DFT results

Calculations on the etch step (*O)3Si(OH) + HF(g) → (*O)2SiF(OH) + *OH (HF breaking the Si-O back bond) on silylated a-SiO$_{2}$ (OSiMe3: 2.1 nm⁻², OH: 2.1 nm⁻²) (Si site with initial Si-O bond lengths of 1.60, 1.61, 1.62 and 1.65 Å, cleavage of the 1.60 Å bond, 1.45 nm² surface cell) with transition-state theory on HSE06-D3(BJ)//r2SCAN+rVV10 (remark: r2SCAN+rVV10 missed its lab check on barriers; one patch of a glass that a learned potential made; one site of one small amorphous model) yield a log10 of the rate of crossing the barrier in s⁻¹ (from the gas at 1 Torr, per free site, 25 °C) of -16.6, a log10 of the rate of crossing the barrier in s⁻¹ (from the gas at 1 Torr, per free site, 250 °C) of -8.6, a log10 of the rate of crossing the barrier in s⁻¹ (from the gas at 1 Torr, per free site, 600 °C) of -4.4, a log10 of the rate constant of crossing the barrier in s⁻¹ (from the adsorbed state, 25 °C) of -12.6, a log10 of the rate constant of crossing the barrier in s⁻¹ (from the adsorbed state, 250 °C) of -1.9 and a log10 of the rate constant of crossing the barrier in s⁻¹ (from the adsorbed state, 600 °C) of 3.7.
With r2SCAN+rVV10, we obtain for a single Ir adatom on Al(111) (including any reaction with the surface) (remark: this method missed its lab check; it reacts with the surface, and a lower structure may well be missing) a binding energy against the free atom (positive if bound) of 6.72 eV.
Calculations on the etch step CH2F2(g) → CH2F (on 1 O) + F (on 1 Al) (CH2F2 breaking its C-F bond) on pristine α-Al$_{2}$O$_{3}$(0001) (1.37 nm² surface cell) with r2SCAN+rVV10 (remark: charges from the smooth valence density) yield a total Bader charge of the atoms that came from the gas (at the transition state) of -0.11 e and a total Bader charge of the atoms that came from the gas (with the products adsorbed) of -0.28 e.
Calculations on gaseous Ta(NMe2)3 (name: tris(dimethylamido)tantalum) with r2SCAN-D4//ωB97X-D3(BJ) (remark: not checked against measurements) yield a vertical ionization energy of 4.80 eV and an adiabatic ionization energy of 4.74 eV.
Calculations on $\mathrm{Au_{In}}$ in cubic InP [#216] (spin magnetic moments of 3 and 2 μB in charge states +1 and 0, respectively) with DFT-r2SCAN (remark: the spin is unsure; a lower electronic state was found; one charge would lose its carrier to a band; such values missed their lab check) yield a relaxation energy (charge +1, from the geometry of charge 0) of 0.12 eV, a Huang Rhys factor (charge +1, from the geometry of charge 0) of 9.8, an effective phonon energy (charge +1, along the +1/0 configuration coordinate) of 10 meV, a relaxation energy (charge 0, from the geometry of charge +1) of 0.12 eV, a Huang Rhys factor (charge 0, from the geometry of charge +1) of 10 and an effective phonon energy (charge 0, along the +1/0 configuration coordinate) of 10 meV.
With DFT-HSE06, we obtain for $\mathrm{N_{O}}$ in A-La$_{2}$O$_{3}$ (global-minimum configuration found for each charge state) (remark: not checked against measurements) a lowest principal value of the elastic dipole (positive if it expands the crystal) (charge -1, Fermi level at the valence band top) of 1.1 eV, a middle principal value of the elastic dipole (positive if it expands the crystal) (charge -1, Fermi level at the valence band top) of 4.5 eV and a highest principal value of the elastic dipole (positive if it expands the crystal) (charge -1, Fermi level at the valence band top) of 4.5 eV.
With HISS, we obtain for interstitial F in amorphous In-Ga-Zn-O with an In:Ga:Zn atomic ratio of 2:1:2 (fluoride site at q = -1, bond lengths F–Ga 1.95 Å, F–Zn 1.95 and 2.25 Å, Fermi level at the CBM, relative to ½F$_{2}$) (remark: a learned potential made the glass; not checked against measurements; one site in one model; includes a lasting rearrangement of the glass) a formation energy (charge -1) of -2.96 eV.
Calculations on monoclinic (P21/c) ZrO2 (clamped to the polar phase's (011) plane at -2% biaxial strain, in its own lowest orientation) with r2SCAN+rVV10 (remark: not checked against measurements) yield a mean static permittivity (at fixed strain) of 21.6, a static permittivity normal to the film (at fixed strain, with its long axis at about 45° to the film's normal, its twofold axis in the film's plane and the normal within its acute angle) of 19.6, a mean optical permittivity of 4.86, a lowest principal static permittivity (at fixed strain) of 16.8, a middle principal static permittivity (at fixed strain) of 22.3 and a highest principal static permittivity (at fixed strain) of 25.8.
Calculations on a Ga atom (bonded to 4 O; 3.57 Å from the defect) at an O vacancy (charge +2; the missing O was bonded to 2 In and 1 Ga; nearest metals In at 2.1 Å, In at 2.7 Å, Ga at 3.0 Å, Ga at 3.1 Å and Ga at 3.2 Å) in amorphous indium gallium oxide with an atomic In:Ga ratio of 1:1 with DFT-r2SCAN (remark: such values missed their lab check; a learned potential made the glass; includes a lasting rearrangement of the glass) yield a quadrupole coupling C_Q of ⁷¹Ga of -16.7 MHz and a field-gradient asymmetry η of 0.73.
With rev-vdW-DF2, we obtain for a 5-layer stack of BN in Ab Ca Ab Ca Ac stacking (stacking notation starts at the bottom, capitals mark anions) (remark: not checked against measurements) a spacing between the facing atomic planes of layers 1 and 2 (from the bottom) of 3.269 Å, a spacing between the facing atomic planes of layers 2 and 3 (from the bottom) of 3.258 Å, a spacing between the facing atomic planes of layers 3 and 4 (from the bottom) of 3.258 Å and a spacing between the facing atomic planes of layers 4 and 5 (from the bottom) of 3.285 Å.
With DD-PBE0, we obtain for nitrogen substituting for oxygen in amorphous indium gallium zinc oxide (In:Ga:Zn = 1:4:1) (averaged over sites) (remark: a learned potential made the glass; not checked against measurements, and a related check on crystals missed; a single hole may be bound too weakly) a transition level below conduction band (+1/0) of 1.58 eV, a transition level below conduction band (0/-1) of 1.52 eV, a transition level above valence band (+1/0) of 2.53 eV and a transition level above valence band (0/-1) of 2.59 eV.
Calculations on spinel Co$_{2}$CuS$_{4}$ (at the r2SCAN equilibrium geometry) with DFT-PBEsol yield a mean Fermi velocity of 2.09 ×10⁵ m/s.
With r2SCAN+rVV10, we obtain for the reaction Ru(cymene)(chd) → Ru(cymene)* + chd* (Ru(cymene)(chd) = (1,3-cyclohexadiene)(p-cymene)ruthenium) at a full inhibitor layer of butanethiol (bound by BuSH → C4H9S* + ½ H2; 5.7 per nm²) on bare Ru(0001) (1.57 nm² cell) (remark: not checked against measurements; a surface atom is drawn up, over an unknown barrier; from a constrained structure, not a true saddle; its electronic state is in doubt) a transition-state energy (relative to the separated reactants) of 8.15 eV, an activation barrier (from the adsorbed state) of 8.82 eV and a shift of the transition-state energy by the inhibitor (inhibited less uninhibited surface, each at its best site) of 10.96 eV.
Calculations on the gas-phase reaction ZrCl4(PMe3) → ZrCl4 + PMe3 with a collision-limit estimate on PBE0-D3(BJ) (remark: not checked against measurements) yield a log10 of an upper bound on the high-pressure rate constant in s⁻¹ (200 °C) of 6.5, a log10 of an upper bound on the high-pressure rate constant in s⁻¹ (300 °C) of 8.6 and a log10 of an upper bound on the high-pressure rate constant in s⁻¹ (400 °C) of 10.0.
Calculations on Al(CH$_{3}$)ClF* → Al(CH$_{3}$)F* + Cl* on the Al-terminated Al$_{3}$Ta(110) surface with r2SCAN+rVV10//rev-vdW-DF2 (remark: this method puts whole depositions too far uphill) yield a reaction energy (each species adsorbed separately) of 0.57 eV.
Calculations on $\mathrm{Ag_{i}}$ in rhombohedral GaInZnO$_{4}$ [#160] (atoms exchanged with reservoirs of the pure elements) with DFT-HSE06 (remark: a lower state may be missing; not checked against measurements) yield a formation energy with Fermi level in mid gap of 2.98 eV, a most stable charge with Fermi level in mid gap of 1 e, a formation energy with Fermi level at valence band top (charge +3) of 0.71 eV, a formation energy with Fermi level at valence band top (charge +2) of 0.83 eV and a formation energy with Fermi level at valence band top (charge +1) of 1.46 eV.
Calculations on O at the asymmetric 52.2° grain boundary (3 -4 0)/(2 -11 10) (Σ75) in CsCl-type RuAl (lowest arrangement found, 4.5 solute atoms per nm²) with DFT-r2SCAN (remark: not checked against measurements; the solute changed the boundary's structure; a lower structure may exist) yield a segregation energy from its most stable site in bulk RuAl (negative if bound) (mean per solute atom) of -2.19 eV.
With RPBE on rescaled r2SCAN geometries, we obtain for a suspended 0.61 nm diameter [2$\bar{1}$$\bar{1}$0]-oriented nanowire of hexagonal TaN [#187] (wire stoichiometry Ta$_{4}$N$_{4}$, 8 atoms in the 1D unit cell) (remark: this method missed its lab check on elements' work functions) a work function of 4.16 eV.
With rev-vdW-DF2//r2SCAN+rVV10, we obtain for H2O adsorbed on a full inhibitor layer of bis(dimethylamino)dimethylsilane (bound by SiMe2(NMe2)2 + H* → SiC4H12N* + C2H7N; 1.7 per nm²) on amorphous HfO$_{2}$ surface with an OH density of 6.7 nm⁻² (1.19 nm² supercell) (remark: r2SCAN+rVV10 missed its lab check on layers' densities and losses; one patch of a glass that a learned potential made) a molecular adsorption energy (negative if bound) of -0.57 eV.
Calculations on WF5 adsorbed on W(110) with RPBE//rev-vdW-DF2 (remark: the same calculation in rev-vdW-DF2 missed its lab check on binding energies) yield a harmonic free energy of adsorption at 10 Pa (200 °C) of -0.91 eV, a harmonic free energy of adsorption at 10 Pa (300 °C) of -0.60 eV and a harmonic free energy of adsorption at 10 Pa (400 °C) of -0.30 eV.
Calculations on a Ga atom (bonded to 5 O; to 4 O without the defect; 3.25 Å from the defect) at interstitial H (charge +1; as a hydroxyl; nearest metals Zn at 2.5 Å, Zn at 2.5 Å, In at 2.7 Å, Zn at 2.7 Å and In at 3.0 Å) in amorphous In-Ga-Zn oxide (In:Ga:Zn = 2:1:3) with LAK on r2SCAN geometries (remark: such values missed their lab check; a learned potential made the glass; the sign means little, as η is near 1) yield a quadrupole coupling C_Q of ⁷¹Ga of 12.6 MHz.
Calculations on O at the [001] Σ13 (510) symmetric tilt grain boundary in fcc Cu (areal solute density 1/0.98 nm⁻²) with RPBE (remark: the same calculation in r2SCAN missed its lab check) yield a segregation energy from an interstitial site in bulk Cu (negative if bound) (most stable site) of -1.13 eV.
With optB88-vdW//rev-vdW-DF2, we obtain for N$_{2}$(ads) → 2 N(ads) on Mo(110) with 10.7 preadsorbed O atoms per nm² (surface cell area 1.12 nm²) (remark: not checked against measurements; the layer rearranges into a higher form than its reference, and a lower one may exist; the layer has a lower arrangement that the search missed) a reaction energy (each species adsorbed separately) of -2.26 eV.
Calculations on near-interface oxygen vacancy in a-SiO$_{2}$/a-InGaZnO$_{4}$ (6.4 Å into the amorphous InGaZnO4 from interface 1, total charge 0, reaction: the O vacancy + H2 → 2 H on its cations) with RPBE + transition-state theory with a kT/h prefactor (remark: one path at one site in one model; may include a change elsewhere in the stack; the reactants have a lower arrangement; not checked against measurements) yield a log10 of the zero-point-corrected forward rate per second (at 125 °C) of 10.8 and a log10 of the zero-point-corrected forward rate per second (at 400 °C) of 11.9.